Simulation summary

the reaction Ti(N(CH3)2)2(C2H5)Cl* → Ti(N(CH3)2)2Cl* + C2H5* on Al-terminated Al3Ti(110) / harmonic transition-state theory on rev-vdW-DF2 (remark: this method missed its lab check on barriers) / lg(k$_{fwd}$/s⁻¹) at 200 °C 6.7 / lg(k$_{fwd}$/s⁻¹) at 300 °C 7.9 / lg(k$_{fwd}$/s⁻¹) at 400 °C 8.8 / common logarithm of the rate constant of the back reaction in s⁻¹ per site, at 300 °C and unit coverages 3.3
Si$_{2}$Cl$_{6}$(a) → SiCl$_{2}$SiCl$_{3}$(a) + Cl(a) step on the C49-TiSi$_{2}$(021) slab terminated by Si (bulk cell with a < c < b) / harmonic transition-state theory on RPBE//rev-vdW-DF2 (remark: the reactant is unbound in this method, so this means little) / lg(k$_{fwd}$/s⁻¹) at 200 °C 3.0 / lg(k$_{fwd}$/s⁻¹) at 300 °C 4.6 / lg(k$_{fwd}$/s⁻¹) at 400 °C 5.8
BH$_{2}$OC(CH$_{3}$)(CHC(CH$_{3}$)(O))* → BH$_{2}$* + acac* on Mo(111), acac: acetylacetonate / harmonic transition-state theory on optB88-vdW//rev-vdW-DF2 (remark: the same calculation in rev-vdW-DF2 missed its lab check on barriers) / lg(k$_{fwd}$/s⁻¹) at 200 °C 9.9 / lg(k$_{fwd}$/s⁻¹) at 300 °C 10.4 / lg(k$_{fwd}$/s⁻¹) at 400 °C 10.7 / common logarithm of the rate constant of the back reaction in s⁻¹ per site, at 300 °C and unit coverages 3.5 / log10 of the reactive sticking probability at 300 °C 0.0
bond cleavage in SiHN(CH$_{3}$)$_{2}$* to yield N(CH$_{3}$)$_{2}$* and SiH* on the Si-terminated TiSi(210) slab (bulk cell with b < c < a) / harmonic transition-state theory on RPBE//rev-vdW-DF2 / lg(k$_{fwd}$/s⁻¹) at 200 °C 4.5 / lg(k$_{fwd}$/s⁻¹) at 300 °C 6.2 / lg(k$_{fwd}$/s⁻¹) at 400 °C 7.4 / common logarithm of the rate constant of the back reaction in s⁻¹ per site, at 300 °C and unit coverages 11.1
reaction Co(iPr-amd)2* → Co(iPr-amd)* + iPr-amd* on Si-terminated CoSi2(111), iPr-amd: N,N'-diisopropylacetamidinate / harmonic transition-state theory on r²SCAN+rVV10//rev-vdW-DF2 (remark: the same calculation in rev-vdW-DF2 missed its lab check on barriers; may be bound too weakly, as this method favours another spin; the barrier may be far too high, as the path may not begin at the reactant's lowest pose; DFT didn't follow the whole path) / lg(k$_{fwd}$/s⁻¹) at 200 °C -1.9 / lg(k$_{fwd}$/s⁻¹) at 300 °C 0.8 / lg(k$_{fwd}$/s⁻¹) at 400 °C 2.7 / common logarithm of the rate constant of the back reaction in s⁻¹ per site, at 300 °C and unit coverages -19.8 / log10 of the reactive sticking probability at 300 °C 0.0
elementary step cyclo[CH$_{2}$CH$_{2}$CHCHCH$_{2}$CHCHCH]* + O* -> cyclo[CH$_{2}$CHCHCH$_{2}$CHCHCHCH]* + OH* on the Cu(111) surface / harmonic transition-state theory on r²SCAN+rVV10//rev-vdW-DF2 (remark: the same calculation in rev-vdW-DF2 missed its lab check on barriers) / log₁₀(k$_{1}$/s⁻¹), forward step, per site with θ = 1 for each adsorbed reactant, T = 200 °C 7.7 / log₁₀(k$_{1}$/s⁻¹), forward step, per site with θ = 1 for each adsorbed reactant, T = 300 °C 8.6 / log₁₀(k$_{1}$/s⁻¹), forward step, per site with θ = 1 for each adsorbed reactant, T = 400 °C 9.3 / common logarithm of the rate constant of the back reaction in s⁻¹ per site, at 300 °C and unit coverages 4.4
surface reaction WF* + H* = W* + HF* on the (110) facet of W / harmonic transition-state theory on optB88-vdW//rev-vdW-DF2 (remark: the same calculation in rev-vdW-DF2 missed its lab check on barriers; probably too high; only an estimate, as no saddle converged) / log₁₀(k$_{1}$/s⁻¹), forward step, per site with θ = 1 for each adsorbed reactant, T = 200 °C -10.9 / log₁₀(k$_{1}$/s⁻¹), forward step, per site with θ = 1 for each adsorbed reactant, T = 300 °C -6.2 / log₁₀(k$_{1}$/s⁻¹), forward step, per site with θ = 1 for each adsorbed reactant, T = 400 °C -2.9 / common logarithm of the rate constant of the back reaction in s⁻¹ per site, at 300 °C and unit coverages 12.9
*CH$_{3}$CHCH → *CH$_{3}$CCH + *H on Mo$_{3}$Si(110) (Si-terminated) / harmonic transition-state theory on rev-vdW-DF2 (remark: this method missed its lab check on barriers) / lg(k$_{fwd}$/s⁻¹) at 200 °C 6.6 / lg(k$_{fwd}$/s⁻¹) at 300 °C 7.7 / lg(k$_{fwd}$/s⁻¹) at 400 °C 8.5 / common logarithm of the rate constant of the back reaction in s⁻¹ per site, at 300 °C and unit coverages 9.4
dissociation of adsorbed CO$_{2}$ into adsorbed CO and O on O-precovered Ir(111) (9.7 O atoms per nm²), cell cross-section 1.03 nm^2 / harmonic transition-state theory on optB88-vdW//rev-vdW-DF2 (remark: the same calculation in rev-vdW-DF2 missed its lab check on clean surfaces' barriers; the layer rearranges into a higher form than its reference, and a lower one may exist; the search may have missed a lower arrangement of the layer) / lg(k$_{fwd}$/s⁻¹) at 200 °C -10.0 / lg(k$_{fwd}$/s⁻¹) at 300 °C -6.4 / lg(k$_{fwd}$/s⁻¹) at 400 °C -3.9 / common logarithm of the rate constant of the back reaction in s⁻¹ per site, at 300 °C and unit coverages 5.9 / log10 of the unblocked reaction probability per gas-surface encounter at 300 °C (no blocking by the layer) -18.0
Ru(CH$_{2}$CHCHCH$_{2}$) + O → Ru(CH$_{2}$CHCHCH) + OH reaction with all species adsorbed on Ru(10$\bar{1}$5) / harmonic transition-state theory on optB88-vdW//rev-vdW-DF2 (remark: the same calculation in rev-vdW-DF2 missed its lab check on barriers) / log₁₀(k$_{1}$/s⁻¹), forward step, per site with θ = 1 for each adsorbed reactant, T = 200 °C -5.5 / log₁₀(k$_{1}$/s⁻¹), forward step, per site with θ = 1 for each adsorbed reactant, T = 300 °C -2.2 / log₁₀(k$_{1}$/s⁻¹), forward step, per site with θ = 1 for each adsorbed reactant, T = 400 °C 0.1 / common logarithm of the rate constant of the back reaction in s⁻¹ per site, at 300 °C and unit coverages -0.8
the reaction Mo(HI)(NH)I2* → Mo(NH)I2* + HI* on Mo/N-terminated β-Mo2N(001) / harmonic transition-state theory on rev-vdW-DF2 (remark: this method missed its lab check on barriers; a bond is so stretched that an adsorbate may be little more than its pieces; the program warned about an electronic state; the path may not begin at the reactant's pose; only an estimate, as no saddle converged) / lg(k$_{fwd}$/s⁻¹) at 200 °C 11.0 / lg(k$_{fwd}$/s⁻¹) at 300 °C 11.3 / lg(k$_{fwd}$/s⁻¹) at 400 °C 11.5
reaction CH2C* → CH2* + C* on Sc/Si-terminated ScSi(010) (axes c < a < b) / harmonic transition-state theory on optB88-vdW//rev-vdW-DF2 (remark: the same calculation in rev-vdW-DF2 missed its lab check on barriers; the program warned about an electronic state) / lg(k$_{fwd}$/s⁻¹) at 200 °C -4.3 / lg(k$_{fwd}$/s⁻¹) at 300 °C -1.2 / lg(k$_{fwd}$/s⁻¹) at 400 °C 1.0 / common logarithm of the rate constant of the back reaction in s⁻¹ per site, at 300 °C and unit coverages 6.6
surface reaction SiCl$_{2}$F$_{2}$* → SiClF$_{2}$* + Cl* on the Ni-terminated δ-Ni$_{2}$Si(100) surface (axes b < a < c) / harmonic transition-state theory on RPBE//rev-vdW-DF2 (remark: the reactant is unbound in this method, so this means little) / lg(k$_{fwd}$/s⁻¹) at 200 °C 8.8 / lg(k$_{fwd}$/s⁻¹) at 300 °C 9.4 / lg(k$_{fwd}$/s⁻¹) at 400 °C 9.9
CH$_{2}$CHCHC* → CHCHCHC* + H* on Rh(111) / harmonic transition-state theory on rev-vdW-DF2 (remark: this method missed its lab check on barriers) / lg(k$_{fwd}$/s⁻¹) at 200 °C 7.8 / lg(k$_{fwd}$/s⁻¹) at 300 °C 8.7 / lg(k$_{fwd}$/s⁻¹) at 400 °C 9.3 / common logarithm of the rate constant of the back reaction in s⁻¹ per site, at 300 °C and unit coverages 7.2
reaction Si$_{2}$H$_{6}$* + I* → SiH$_{3}$SiH$_{2}$* + HI* on Si-terminated tetragonal MoSi$_{2}$(112) / harmonic transition-state theory on RPBE//rev-vdW-DF2 / log₁₀(k$_{1}$/s⁻¹), forward step, per site with θ = 1 for each adsorbed reactant, T = 200 °C -1.6 / log₁₀(k$_{1}$/s⁻¹), forward step, per site with θ = 1 for each adsorbed reactant, T = 300 °C 0.8 / log₁₀(k$_{1}$/s⁻¹), forward step, per site with θ = 1 for each adsorbed reactant, T = 400 °C 2.5 / common logarithm of the rate constant of the back reaction in s⁻¹ per site, at 300 °C and unit coverages 6.2
*Al(CH$_{3}$)$_{3}$ + *NiCl$_{2}$ → *Al(CH$_{3}$)$_{3}$Cl + *NiCl on the mixed Al/Ni-terminated NiAl(110) surface / harmonic transition-state theory on r²SCAN+rVV10//rev-vdW-DF2 (remark: the same calculation in rev-vdW-DF2 missed its lab check on barriers; close to its periodic image, so may depend on the cell's size; a lower path, on which other bonds change too, may exist; only an estimate, as no saddle converged; further bonds break past the saddle) / log₁₀(k$_{1}$/s⁻¹), forward step, per site with θ = 1 for each adsorbed reactant, T = 200 °C 3.6 / log₁₀(k$_{1}$/s⁻¹), forward step, per site with θ = 1 for each adsorbed reactant, T = 300 °C 5.0 / log₁₀(k$_{1}$/s⁻¹), forward step, per site with θ = 1 for each adsorbed reactant, T = 400 °C 6.0 / common logarithm of the rate constant of the back reaction in s⁻¹ per site, at 300 °C and unit coverages 9.5
the reaction cyclo[CH(SiCl2)CHCHCHCH]* → (Cp)* + SiCl2* on Ru/Si-terminated CsCl-type RuSi(110) / harmonic transition-state theory on rev-vdW-DF2 (remark: this method missed its lab check on barriers) / lg(k$_{fwd}$/s⁻¹) at 200 °C 2.8 / lg(k$_{fwd}$/s⁻¹) at 300 °C 4.6 / lg(k$_{fwd}$/s⁻¹) at 400 °C 5.9 / common logarithm of the rate constant of the back reaction in s⁻¹ per site, at 300 °C and unit coverages 6.9
scission of surface-bound CH$_{3}$N(C)CHCN(C)CH$_{3}$ into surface-bound CH$_{3}$N(C)CHC and CH$_{3}$NC on Co(0001) / harmonic transition-state theory on RPBE//rev-vdW-DF2 / lg(k$_{fwd}$/s⁻¹) at 200 °C 4.1 / lg(k$_{fwd}$/s⁻¹) at 300 °C 5.7 / lg(k$_{fwd}$/s⁻¹) at 400 °C 6.8 / common logarithm of the rate constant of the back reaction in s⁻¹ per site, at 300 °C and unit coverages 0.5
C$_{2}$H$_{5}$ + O → C$_{2}$H$_{4}$ + OH reaction with all species adsorbed on Ni(111) / harmonic transition-state theory on r²SCAN+rVV10//rev-vdW-DF2 (remark: the same calculation in rev-vdW-DF2 missed its lab check on barriers) / log₁₀(k$_{1}$/s⁻¹), forward step, per site with θ = 1 for each adsorbed reactant, T = 200 °C 4.4 / log₁₀(k$_{1}$/s⁻¹), forward step, per site with θ = 1 for each adsorbed reactant, T = 300 °C 5.8 / log₁₀(k$_{1}$/s⁻¹), forward step, per site with θ = 1 for each adsorbed reactant, T = 400 °C 6.9 / common logarithm of the rate constant of the back reaction in s⁻¹ per site, at 300 °C and unit coverages 3.2
decomposition of adsorbed Ta(NH)I$_{2}$ to adsorbed Ta(NH)I and adsorbed I on the nitrogen-terminated (10$\bar{1}$1) face of ε-TaN / harmonic transition-state theory on optB88-vdW//rev-vdW-DF2 (remark: the same calculation in rev-vdW-DF2 missed its lab check on barriers) / lg(k$_{fwd}$/s⁻¹) at 200 °C 9.3 / lg(k$_{fwd}$/s⁻¹) at 300 °C 9.8 / lg(k$_{fwd}$/s⁻¹) at 400 °C 10.2 / common logarithm of the rate constant of the back reaction in s⁻¹ per site, at 300 °C and unit coverages 9.1
the reaction N2H4* → 2 NH2* on N/Ti-terminated TiN(100) / harmonic transition-state theory on r²SCAN+rVV10//rev-vdW-DF2 (remark: the same calculation in rev-vdW-DF2 missed its lab check on barriers) / lg(k$_{fwd}$/s⁻¹) at 200 °C 9.2 / lg(k$_{fwd}$/s⁻¹) at 300 °C 10.0 / lg(k$_{fwd}$/s⁻¹) at 400 °C 10.5 / common logarithm of the rate constant of the back reaction in s⁻¹ per site, at 300 °C and unit coverages -8.8 / log10 of the reactive sticking probability at 300 °C 0.0
reaction Ir(EtCp)(cod)* → Ir(cyclo[CH2CH2CHCHCH2CHCHCH])(EtCp)* + H* on Al/Ir-terminated IrAl(110) precovered with 4.5 Al per nm², 1.79 nm² cell, cod: 1,5-cyclooctadiene / harmonic transition-state theory on r²SCAN+rVV10//rev-vdW-DF2 (remark: the same calculation in rev-vdW-DF2 missed its lab check on clean surfaces' barriers; may be too fast, as any rise to the separated fragments isn't counted) / lg(k$_{fwd}$/s⁻¹) at 200 °C 5.5 / lg(k$_{fwd}$/s⁻¹) at 300 °C 6.9 / lg(k$_{fwd}$/s⁻¹) at 400 °C 7.8 / log10 of the reactive sticking probability at 300 °C 0.0
*AlH(CH$_{3}$)$_{2}$Cl + *ScCl$_{2}$ → *AlH(CH$_{3}$)Cl + *Sc(CH$_{3}$)Cl$_{2}$ on the mixed Al/Sc-terminated Al$_{3}$Sc(111) surface / harmonic transition-state theory on rev-vdW-DF2 (remark: this method missed its lab check on barriers; the saddle is only one stage's, and another may be higher; the barrier may be too low, as DFT didn't follow the whole path; DFT didn't follow the whole path) / log₁₀(k$_{1}$/s⁻¹), forward step, per site with θ = 1 for each adsorbed reactant, T = 200 °C 8.0 / log₁₀(k$_{1}$/s⁻¹), forward step, per site with θ = 1 for each adsorbed reactant, T = 300 °C 8.6 / log₁₀(k$_{1}$/s⁻¹), forward step, per site with θ = 1 for each adsorbed reactant, T = 400 °C 9.1 / common logarithm of the rate constant of the back reaction in s⁻¹ per site, at 300 °C and unit coverages 8.3
elementary step Al(CH$_{3}$)$_{2}$BrCl* + TiBr$_{3}$* → Ti(CH$_{3}$)Br$_{3}$* + Al(CH$_{3}$)BrCl* on the Al-terminated (110) surface of γ-TiAl / harmonic transition-state theory on optB88-vdW//rev-vdW-DF2 (remark: the same calculation in rev-vdW-DF2 missed its lab check on barriers; only an estimate, as no saddle converged; further bonds break past the saddle) / log₁₀(k$_{1}$/s⁻¹), forward step, per site with θ = 1 for each adsorbed reactant, T = 200 °C 3.2 / log₁₀(k$_{1}$/s⁻¹), forward step, per site with θ = 1 for each adsorbed reactant, T = 300 °C 4.7 / log₁₀(k$_{1}$/s⁻¹), forward step, per site with θ = 1 for each adsorbed reactant, T = 400 °C 5.7 / common logarithm of the rate constant of the back reaction in s⁻¹ per site, at 300 °C and unit coverages 2.4
AlH(CH$_{3}$)$_{2}$_ad → AlH(CH$_{3}$)_ad + CH$_{3}$_ad on Ru-precovered RuAl(100) (Al-term., 22.3 Ru_ad/nm²), cell cross-section 1.07 nm^2 / harmonic transition-state theory on RPBE//rev-vdW-DF2 (remark: a bond is so stretched that an adsorbate may be little more than its pieces; the program warned about an electronic state; an adsorbed state may be short-lived; it may split as it lands; the barrier may be far too high, as the path may not begin at the reactant's lowest pose; the layer is metastable; may be too fast, as any rise to the separated fragments isn't counted; further bonds break past the saddle) / lg(k$_{fwd}$/s⁻¹) at 200 °C 9.5 / lg(k$_{fwd}$/s⁻¹) at 300 °C 10.1 / lg(k$_{fwd}$/s⁻¹) at 400 °C 10.5
reaction Co(tmeda)* → Co* + tmeda* on Co/Si-terminated CoSi(100), tmeda: tetramethylethylenediamine / harmonic transition-state theory on r²SCAN+rVV10//rev-vdW-DF2 (remark: the same calculation in rev-vdW-DF2 missed its lab check on barriers; the energy of spin polarization is rev-vdW-DF2's; may be too high, as its change with spin is borrowed; DFT didn't follow the whole path; the slab's lower magnetic state isn't used) / lg(k$_{fwd}$/s⁻¹) at 200 °C -4.3 / lg(k$_{fwd}$/s⁻¹) at 300 °C -1.4 / lg(k$_{fwd}$/s⁻¹) at 400 °C 0.6 / common logarithm of the rate constant of the back reaction in s⁻¹ per site, at 300 °C and unit coverages 3.9
the reaction CH3NH* → CH3N* + H* on Si-terminated MnP-type RhSi(011) (axes b < a < c) / harmonic transition-state theory on rev-vdW-DF2 (remark: this method missed its lab check on barriers) / lg(k$_{fwd}$/s⁻¹) at 200 °C -3.3 / lg(k$_{fwd}$/s⁻¹) at 300 °C -0.6 / lg(k$_{fwd}$/s⁻¹) at 400 °C 1.4 / common logarithm of the rate constant of the back reaction in s⁻¹ per site, at 300 °C and unit coverages 9.0
Al(C$_{2}$H$_{5}$)$_{2}$Cl* dissociation into Al(C$_{2}$H$_{5}$)Cl* and C$_{2}$H$_{5}$* on the Al/Rh-terminated RhAl(110) surface / harmonic transition-state theory on r²SCAN+rVV10//rev-vdW-DF2 (remark: the same calculation in rev-vdW-DF2 missed its lab check on barriers) / lg(k$_{fwd}$/s⁻¹) at 200 °C 10.5 / lg(k$_{fwd}$/s⁻¹) at 300 °C 10.9 / lg(k$_{fwd}$/s⁻¹) at 400 °C 11.3 / common logarithm of the rate constant of the back reaction in s⁻¹ per site, at 300 °C and unit coverages 9.1 / log10 of the reactive sticking probability at 300 °C 0.0
the reaction CH3C* → CH3* + C* on Ni/Si-terminated NiSi(111) / harmonic transition-state theory on optB88-vdW//rev-vdW-DF2 (remark: the same calculation in rev-vdW-DF2 missed its lab check on barriers) / lg(k$_{fwd}$/s⁻¹) at 200 °C -9.6 / lg(k$_{fwd}$/s⁻¹) at 300 °C -5.6 / lg(k$_{fwd}$/s⁻¹) at 400 °C -2.9
reaction of adsorbed AlH(CH$_{3}$)$_{2}$I with adsorbed Cu to form adsorbed AlH(CH$_{3}$)I and adsorbed Cu(CH$_{3}$) on the Al-terminated (001) surface of θ-phase CuAl$_{2}$ / harmonic transition-state theory on r²SCAN+rVV10//rev-vdW-DF2 (remark: the same calculation in rev-vdW-DF2 missed its lab check on barriers; the surface itself rearranges; the saddle is only one stage's, and another may be higher; DFT didn't follow the whole path) / log₁₀(k$_{1}$/s⁻¹), forward step, per site with θ = 1 for each adsorbed reactant, T = 200 °C 5.4 / log₁₀(k$_{1}$/s⁻¹), forward step, per site with θ = 1 for each adsorbed reactant, T = 300 °C 6.6 / log₁₀(k$_{1}$/s⁻¹), forward step, per site with θ = 1 for each adsorbed reactant, T = 400 °C 7.4
reaction CH2NH2* → CH2NH* + H* on Si-terminated ZrSi2(021) (axes c < a < b) / harmonic transition-state theory on r²SCAN+rVV10//rev-vdW-DF2 (remark: the same calculation in rev-vdW-DF2 missed its lab check on barriers) / lg(k$_{fwd}$/s⁻¹) at 200 °C 0.2 / lg(k$_{fwd}$/s⁻¹) at 300 °C 2.5 / lg(k$_{fwd}$/s⁻¹) at 400 °C 4.1 / common logarithm of the rate constant of the back reaction in s⁻¹ per site, at 300 °C and unit coverages 1.8
scission of surface-bound CH$_{3}$C into surface-bound CH$_{3}$ and a carbon adatom on the Si termination of NbSi$_{2}$(10$\bar{1}$2) / harmonic transition-state theory on r²SCAN+rVV10//rev-vdW-DF2 (remark: the same calculation in rev-vdW-DF2 missed its lab check on barriers; the surface itself rearranges) / lg(k$_{fwd}$/s⁻¹) at 200 °C -10.3 / lg(k$_{fwd}$/s⁻¹) at 300 °C -6.2 / lg(k$_{fwd}$/s⁻¹) at 400 °C -3.2 / common logarithm of the rate constant of the back reaction in s⁻¹ per site, at 300 °C and unit coverages -4.0